First-principles data

When LiTcP (P4/nmm) is calculated with DFT (PBEsol), the average volume per atom is 15 Å³/atom.

We ran DFT (r2SCAN) on cubic Al4KNb4O24Sr7 (P-43m) and found that its average volume per atom is 12 Å³/atom.

When tetragonal MgNaO4Sb (I-42d) is calculated with DFT (r2SCAN), the average volume per atom is 12 Å³/atom.

We ran DFT (r2SCAN) on trigonal Be2C7Si2Zr4 (P-3m1) and found that its average volume per atom is 11 Å³/atom.

When triclinic Hf7O48PtV8W4 (P1) is calculated with DFT (r2SCAN), the average volume per atom is 17 Å³/atom.

When trigonal As2CdSn (P3m1) is calculated with r2SCAN+rVV10, the average volume per atom is 28 Å³/atom.

We ran DFT (r2SCAN) on rhombohedral AuCNbTa (R-3m) and found that its average volume per atom is 15 Å³/atom.

When monoclinic MoO10Sn2Sr4 (P21/c) is calculated with DFT (r2SCAN), the average volume per atom is 14 Å³/atom.

We ran r2SCANh on Sr24W8PN31 (Cm) and found that its average volume per atom is 20 Å³/atom.

When triclinic F5W (P-1) is calculated with r2SCAN+rVV10, the average volume per atom is 13 Å³/atom.

We ran DFT (r2SCAN) on trigonal Ba2Fe13Y8 (P-3m1) and found that its average volume per atom is 23 Å³/atom.

We ran DFT (r2SCAN) on Ir4Ge3B (Pm) and found that its average volume per atom is 14 Å³/atom.

When rhombohedral B6LuTi2 (R-3m) is calculated with DFT (r2SCAN), the average volume per atom is 9 Å³/atom.

We ran r2SCAN+rVV10 on trigonal AlFe2N3 (P3m1) and found that its average volume per atom is 11 Å³/atom.

We ran DFT (r2SCAN) on trigonal ScSe6TlZr2 (P-31m) and found that its average volume per atom is 31 Å³/atom.

We ran r2SCAN+rVV10 on tetragonal SnTa2 (P4/nmm) and found that its average volume per atom is 19 Å³/atom.

We ran DFT (r2SCAN) on hexagonal Hf2NPb (P63/mmc) and found that its average volume per atom is 17 Å³/atom.

We ran r2SCAN+D4 on monoclinic Al2Te3 (C2/m) and found that its average volume per atom is 34 Å³/atom.

We ran r2SCAN+rVV10 on monoclinic O7Sc4Tl2 (C2/m) and found that its average volume per atom is 14 Å³/atom.

We ran r2SCAN+rVV10 on orthorhombic Ba2Ge3Si (Pnma) and found that its average volume per atom is 30 Å³/atom.

When orthorhombic B8CoFe (Fdd2) is calculated with DFT (r2SCAN), the average volume per atom is 7 Å³/atom.

We ran DFT (r2SCAN) on orthorhombic B16Cd2PbTi10 (Immm) and found that its average volume per atom is 11 Å³/atom.

When trigonal CaO3S (P-3) is calculated with DFT (r2SCAN), the average volume per atom is 14 Å³/atom.

We ran DFT (r2SCAN) on Ga2Ge2O7 (P21/c) and found that its average volume per atom is 11 Å³/atom.

When cubic C53Ru (F-43m) is calculated with hybrid DFT (HSE06), the average volume per atom is 6 Å³/atom.

We ran DFT (r2SCAN) on tetragonal MoO16Pb15 (I4mm) and found that its average volume per atom is 21 Å³/atom.

When HfPt5Zn2 (I4/mmm) is calculated with DFT (r2SCAN), the average volume per atom is 15 Å³/atom.

When Cs6Sb2Se7 (P21/m) is calculated with HSE06+D3, the average volume per atom is 39 Å³/atom.

We ran DFT (r2SCAN) on monoclinic GaHf6N3 (P21/m) and found that its average volume per atom is 15 Å³/atom.

When GdSn2TaV8O28 (P21) is calculated with DFT (r2SCAN), the average volume per atom is 17 Å³/atom.

We ran r2SCAN+rVV10 on tetragonal AgBa8F8Li3Na4Te8 (P-42m) and found that its average volume per atom is 26 Å³/atom.

We ran DFT (r2SCAN) on monoclinic Hg3O12Ru4Sr (C2/m) and found that its average volume per atom is 14 Å³/atom.